| Crystal | Space group | Theory | Remark | Result |
|---|---|---|---|---|
| RhNiFeV | Pmmm | r2SCAN meta-GGA | - | interband ε_2 at 0.5 eV 37; interband ε_2 at 0.75 eV 31; interband ε_2 at 1 eV 32; interband ε_2 at 1.25 eV 37; interband ε_2 at 1.5 eV 46; interband ε_2 at 2 eV 51 |
| C16H20CoO10 | P-1 | r2SCAN+rVV10 | - | theoretical bandgap 1.78 eV |
| AgGaSiS4 | I-4 | r2SCAN + SOC | - | valence-band spin-splitting energy 33 meV; spin splitting of the conduction band 0.00 meV |
| BaCd2P2 | P-3m1 | r2SCAN+rVV10 | - | effective mass of electrons in the (001) plane 0.13 m₀; m_e*[001] 3.5 m₀ |
| Ta9O25P | I-4 | r2SCAN shifted to the HSE06 gap | - | zero-frequency electronic refractive index 2.04; ε_∞ 4.15; index of refraction n for 589 nm light 2.09; double refraction at long wavelengths 0.048; birefringence at a wavelength of 589 nm 0.052; ν_d 28 |
| TaRb3Te2Se2 | Fmm2 | r2SCAN+rVV10 | - | tellurium 5p band centre (filled states only, valence band top at zero) -1.13 eV; number of electrons in occupied 4p states per Se atom 4.8; selenium 4p band centre (filled states only, valence band top at zero) -1.63 eV |
| NiSnGe | F-43m | r2SCAN meta-GGA | - | number of electrons in occupied 4s states per Ge atom 1.5; germanium 4s band centre (filled states only, Fermi level at zero) -8.77 eV; number of electrons in occupied 4p states per Ge atom 2.8; germanium 4p band centre (filled states only, Fermi level at zero) -4.05 eV |
| Sc2Rh2Al | Immm | r2SCAN meta-GGA | metallic, and in good metals electrons carry most of the heat | ratio of bulk to shear moduli (K/G) 3.41; speed of longitudinal sound waves 5.49 km/s; transverse speed of sound 2.52 km/s; mean sound speed 2.84 km/s; Debye characteristic temperature 326 K; theoretical minimum κ_L 0.87 W m⁻¹ K⁻¹ |
| In5Ni4La2 | Fmmm | r2SCAN meta-GGA | - | bare Drude plasma energy 3.31 eV; minimum unscreened plasma energy over polarizations 3.10 eV; lowest plasmon energy 12.00 eV; quasi-static Q_LSPR (−ε_1/ε_2) at 633 nm 0.13; fraction of incident sunlight absorbed by an opaque specimen 40 %; visible light transmittance of a 10 nm film 29 % |
| PuPdBa2O6 | Fm-3m | r2SCAN meta-GGA | - | E_form -2.51 eV per atom |
| AgPt2Y2 | P4/mbm | r2SCAN meta-GGA | metallic, and in good metals electrons carry most of the heat | ratio of bulk to shear moduli (K/G) 2.99; speed of longitudinal sound waves 3.82 km/s; transverse speed of sound 1.84 km/s; mean sound speed 2.07 km/s; Debye characteristic temperature 221 K; theoretical minimum κ_L 0.54 W m⁻¹ K⁻¹ |
| AuPdRb2O4 | Amm2 | HSE06 hybrid DFT | - | largest sphere-integrated Pd moment magnitude 0.40 Bohr magnetons; largest sphere-integrated O moment magnitude 0.25 Bohr magnetons |
| Rb3AlO3 | C2/m | r2SCAN meta-GGA | - | rigidity modulus 13.7 GPa; elastic modulus (E) 37.1 GPa; Poisson's ratio 0.35; crystal density 4.04 g/cc; bulk modulus 40.8 GPa; universal elastic anisotropy index 4.6 |
| SrCaNp2O8 | P2/c | r2SCAN meta-GGA | - | m_e*[001] 4.6 m₀; m_e* along b 10 m₀ |
| ZnPtZrMg | F-43m | r2SCAN meta-GGA | - | interband ε_2 at 3 eV 11; interband ε_2 at 5 eV 10 |
| Au8In2Sn | Immm | r2SCAN meta-GGA | - | interband ε_2 at 0.5 eV 140; interband ε_2 at 0.75 eV 90; interband ε_2 at 1 eV 59; interband ε_2 at 1.25 eV 36; interband ε_2 at 1.5 eV 23; interband ε_2 at 2 eV 16 |
| Ba6Sr2Ir | Immm | r2SCAN meta-GGA | - | slope of ln(magnetic moment) vs. ln(volume) 0.50; bulk modulus 9.8 GPa |
| SnUTl2S4 | P2/m | r2SCAN+rVV10 | - | max. atomic-sphere spin moment m_s 1.92 Bohr magnetons |
| C6H5Ag2BrO5S | P2_1/c | r2SCAN+rVV10 | - | number of electrons in occupied 2p states per O atom 4.9; oxygen 2p band centre (filled states only, valence band top at zero) -4.60 eV; number of electrons in occupied 3p states per S atom 1.3; sulfur 3p band centre (filled states only, valence band top at zero) -7.50 eV; number of electrons in occupied 4p states per Br atom 4.9; bromine 4p band centre (filled states only, valence band top at zero) -3.57 eV |
| Ni5MgLa12 | Immm | r2SCAN meta-GGA | - | average QTAIM charge of La 0.71 e; average QTAIM charge of Mg -1.01 e; average QTAIM charge of Ni -1.49 e |
| TaRhBaO6 | P312 | r2SCAN meta-GGA | - | VB1–VB2 splitting in the spin channel of the VBM 0.30 eV |
| Bi4Au3Nd3 | I-43d | r2SCAN+rVV10 | - | avg. Bader vol. (Nd) 21.0 Å3; avg. Bader vol. (Au) 25.9 Å3; avg. Bader vol. (Bi) 31.4 Å3 |
| CuCrIrO6 | P-31c | r2SCAN meta-GGA | - | abs(m_spin) on Cu (SOC) 0.61 Bohr magnetons; abs(m_spin) on Cr (SOC) 1.59 Bohr magnetons; abs(m_spin) on Ir (SOC) 0.66 Bohr magnetons |
| Ca2CdNpO6 | R3 | r2SCAN+U | - | average QTAIM charge of Ca 1.60 e; average QTAIM charge of Cd 1.34 e; average QTAIM charge of Np 2.77 e; average QTAIM charge of O -1.22 e |